Computed values

r2SCAN on r2SCAN+rVV10 geometries gives intact adsorbed N2O on (111)-oriented CoSi2 with a bare surface ending in the atomic planes Si, Co, Si (surface concentration Γ = 0.91 nm⁻²) (remark: at best metastable, as a reacted form is lower) a work function with the adsorbate of 5.43 eV.
r2SCAN on r2SCAN+rVV10 geometries predicts that intact adsorbed Si(nPr)Cl3 on Ru(0001), with a quarter layer of O in hcp hollows (2×2) (coverage 0.99 per nm²) (remark: at best metastable, as a reacted form is lower) has a work function with the adsorbate of 4.56 eV.
r2SCAN on r2SCAN+rVV10 geometries gives intact adsorbed H2O2 on clean (111) surface of rhodium (surface concentration Γ = 1.01 nm⁻²) (remark: at best metastable, as a reacted form is lower) a work function with the adsorbate of 5.15 eV.
r2SCAN on r2SCAN+rVV10 geometries predicts that intact adsorbed N2 on Ir(111), with a quarter layer of O in fcc hollows (2×2) (coverage 0.98 per nm²) has a work function with the adsorbate of 5.71 eV.
r2SCAN on r2SCAN+rVV10 geometries predicts that intact adsorbed AlCl3 on bare RuAl(110) surface (surface concentration Γ = 1.00 nm⁻²) (remark: at best metastable, as a reacted form is lower) has a work function with the adsorbate of 5.10 eV.
r2SCAN on r2SCAN+rVV10 geometries gives reacted GaMe3 (split into C2H6Ga (on Ni) and CH3 (on Al and Ni)) on bare NiAl(110) surface (surface concentration Γ = 1.08 nm⁻²) (remark: other products may be lower) a work function with the adsorbate of 4.33 eV.
r2SCAN on r2SCAN+rVV10 geometries gives the adsorbed product of the step TaCl5 → TaCl4* + Cl* on clean (110) surface of molybdenum (surface concentration Γ = 0.89 nm⁻²) (remark: the product may have lower forms) a work function with the adsorbate of 4.38 eV.
r2SCAN on r2SCAN+rVV10 geometries predicts that intact adsorbed SiH3(NiPr2) on bare TiN(100) surface (surface concentration Γ = 0.86 nm⁻²) has a work function with the adsorbate of 2.63 eV.